Computed values

Compound	Symmetry	System	Method	Remark	Result
ZrPtSi	F-43m	(001)-plane biaxial strain: -1.5%, cell clamped out of plane	DFT (LDA)	-	E(ε) − E(0) 10.65 meV atom⁻¹; average in-plane normal stress (+ tensile, − compressive) -6.261 GPa
Ba2TiSnO6	P4/mmm	biaxial ε_∥ = -0.75%, (001) plane	DFT (LDA)	-	E(ε) − E(0) 1.684 meV atom⁻¹; average in-plane normal stress (+ tensile, − compressive) -2.857 GPa
TaVO5	Pmn2_1	biaxial ε_∥ = +3%, (100) plane	PET-OMat-S (machine-learned potential)	-	E(ε) − E(0) 15.52 meV atom⁻¹; average in-plane normal stress (+ tensile, − compressive) 5.569 GPa
Ga3P2As	Imm2	+2.4% uniaxial deformation along [001], cell otherwise fixed	GFN1-xTB (tight binding)	-	E(ε) − E(0) 3.975 meV atom⁻¹; uniaxial normal stress (compression negative) 2.287 GPa
Mo4S3Se5	P3m1	biaxial ε_∥ = +0.8%, (0001) plane	GFN1-xTB (tight binding)	doubtful: it relaxed to a cell whose proportions differ from the given one's by over 8%	E(ε) − E(0) 1.255 meV atom⁻¹; average in-plane normal stress (+ tensile, − compressive) 1.283 GPa
WPI	-	2D slab, biaxial in-plane strain ε = +3%	MACE-MPA-0 (machine-learned potential)	-	E(ε) − E(0) 21.70 meV atom⁻¹; mean in-plane 2D stress (positive = tensile) 2.994 N/m
CsCl-type CoAl	-	biaxial ε_∥ = +0.5%, (110) plane	EAM (force field)	-	E(ε) − E(0) 0.588 meV atom⁻¹; average in-plane normal stress (+ tensile, − compressive) 1.704 GPa
LaCoAl4	Pmma	-0.8% uniaxial strain along [001]	CHGNet 0.3.0 (machine-learned potential)	-	E(ε) − E(0) 0.156 meV atom⁻¹; uniaxial normal stress (compression negative) -0.299 GPa
CaPbTe2	P4/mmm	biaxial ε_∥ = +2.4%, (001) plane	PET-MAD-S 1.6 (machine-learned potential)	-	E(ε) − E(0) 12.19 meV atom⁻¹; average in-plane normal stress (+ tensile, − compressive) 2.260 GPa
Sc2InGaO6	R3	+3% uniaxial strain along [1-100]	PET-OMAD-S (machine-learned potential)	-	E(ε) − E(0) 5.993 meV atom⁻¹; uniaxial normal stress (compression negative) 5.683 GPa
cubic InN	-	biaxial ε_∥ = -0.8%, (001) plane	DFT-PBE	-	E(ε) − E(0) 0.846 meV atom⁻¹; average in-plane normal stress (+ tensile, − compressive) -1.047 GPa
HfSnO4	Cmmm	-1.2% uniaxial strain along [100]	PET-OMAD-S (machine-learned potential)	-	E(ε) − E(0) 1.855 meV atom⁻¹; uniaxial normal stress (compression negative) -4.059 GPa
Zr3SiO8	P-43m	[110] axis strained uniaxially by +2.4%	PET-OMat-S+D3(BJ) (machine-learned potential)	-	E(ε) − E(0) 4.372 meV atom⁻¹; uniaxial normal stress (compression negative) 5.497 GPa
Cs4MgAs2Cl12	R-3m	biaxial ε_∥ = -0.5%, (10-10) plane	DFT-PBEsol	-	E(ε) − E(0) 0.246 meV atom⁻¹; average in-plane normal stress (+ tensile, − compressive) -0.176 GPa
Ga2AsSb	Pmc2_1	+2% uniaxial deformation along [100], cell otherwise fixed	SevenNet-0+D3(BJ) (machine-learned potential)	-	E(ε) − E(0) 2.333 meV atom⁻¹; uniaxial normal stress (compression negative) 1.431 GPa
In4Sb3I3	P2/m	-1.5% biaxial strain in the (001) plane	PET-MAD-S 1.6 (machine-learned potential)	-	E(ε) − E(0) 2.385 meV atom⁻¹; average in-plane normal stress (+ tensile, − compressive) -0.744 GPa
FeCoPdCu	Pmmm	+3% biaxial strain in the (001) plane	EAM (force field)	doubtful: it relaxed to a cell whose proportions differ from the given one's by over 8%	E(ε) − E(0) 5.565 meV atom⁻¹; average in-plane normal stress (+ tensile, − compressive) 1.972 GPa
TaNb2VO10	Pm	+2.4% uniaxial deformation along [010], cell otherwise fixed	PET-OMat-S+D3(BJ) (machine-learned potential)	-	E(ε) − E(0) 6.967 meV atom⁻¹; uniaxial normal stress (compression negative) 6.578 GPa
SnSi5C3Ge3	P3m1	[0001] axis strained uniaxially by -1%	PET-MAD-S 1.6 (machine-learned potential)	-	E(ε) − E(0) 1.259 meV atom⁻¹; uniaxial normal stress (compression negative) -2.461 GPa
Pt2Pd2GeSi3	Pm	biaxial ε_∥ = +1%, (001) plane	PET-OMAD-S (machine-learned potential)	-	E(ε) − E(0) 2.003 meV atom⁻¹; average in-plane normal stress (+ tensile, − compressive) 2.078 GPa
GeSiN2O	Cm	[010] axis strained uniaxially by +3%	DFT-PBE	doubtful	E(ε) − E(0) 7.652 meV atom⁻¹
WMo3	C2/m	-1% biaxial strain in the (010) plane	EAM (force field)	-	E(ε) − E(0) 4.960 meV atom⁻¹; average in-plane normal stress (+ tensile, − compressive) -5.128 GPa
Ge3Si	P-6m2	+2% uniaxial strain along [0001], other dimensions held	GFN1-xTB (tight binding)	-	E(ε) − E(0) 3.932 meV atom⁻¹; uniaxial normal stress (compression negative) 2.587 GPa
CoNi3Si8	Pm-3m	biaxial ε_∥ = +1.6%, (110) plane	DFT-PBEsol	-	E(ε) − E(0) 6.200 meV atom⁻¹; average in-plane normal stress (+ tensile, − compressive) 4.821 GPa
GeSi2	I-4m2	[001] axis strained uniaxially by +2%	PET-OMAD-S (machine-learned potential)	-	E(ε) − E(0) 2.364 meV atom⁻¹; uniaxial normal stress (compression negative) 1.883 GPa
InOF	Fddd	+6.75% shear strain between [100] and [010]	PET-OMat-S (machine-learned potential)	-	E(ε) − E(0) 13.07 meV atom⁻¹; shear stress τ 4.701 GPa
CaCeZr2O7	Imma	biaxial ε_∥ = +3%, (100) plane	MACE-MPA-0 (machine-learned potential)	-	E(ε) − E(0) 19.70 meV atom⁻¹; average in-plane normal stress (+ tensile, − compressive) 7.309 GPa
H12CuSnN2O6	P-1	biaxial ε_∥ = +1.5%, (100) plane	PET-OMat-S+D3(BJ) (machine-learned potential)	-	E(ε) − E(0) 0.837 meV atom⁻¹; average in-plane normal stress (+ tensile, − compressive) 1.143 GPa
rhombohedral graphite (C)	R-3m	biaxial ε_∥ = -0.75%, (0001) plane	GFN1-xTB (tight binding)	-	E(ε) − E(0) 4.613 meV atom⁻¹; average in-plane normal stress (+ tensile, − compressive) -11.72 GPa
SnPbSi2Ge4	I-4	(001)-plane biaxial strain: +2%, cell clamped out of plane	DFT-PBEsol	-	E(ε) − E(0) 8.212 meV atom⁻¹; average in-plane normal stress (+ tensile, − compressive) 2.527 GPa
Ba3Ti2SnO9	Pmm2	[010] axis strained uniaxially by +1.5%	rigid-ion Morse (force field)	doubtful	E(ε) − E(0) 1.477 meV atom⁻¹; uniaxial normal stress (compression negative) 2.323 GPa
SrTiO3	Amm2	+3% uniaxial deformation along [001], cell otherwise fixed	DFT (r2SCAN)	-	E(ε) − E(0) 8.010 meV atom⁻¹; uniaxial normal stress (compression negative) 7.044 GPa